Calculated properties

Formula	Space group	Functional	Result
Ru6Ga5P	Immm	HSE	DOS within ~0.4 eV of EF 0.393 states/eV per atom
Mg2GdLi	I4/mmm	GGA-PBEsol	DOS within ~0.4 eV of EF 1.357 states/eV per atom; largest local magnetic moment (spin contribution) 6.975 μB; Hill-averaged shear modulus GH 11.08 GPa; Young's modulus (Voigt–Reuss–Hill average) 29.67 GPa; maximum zone-centre phonon frequency ω_max of the modelled cell 274.1 cm⁻¹; isotropic Poisson ratio (VRH) 0.340
MnFe3N4	Fmm2	r²SCAN	DOS within ~0.4 eV of EF 0.716 states/eV per atom
Pt₄Cu₅Al₃	P3m1	r²SCAN	DOS within ~0.4 eV of EF 0.318 states/eV per atom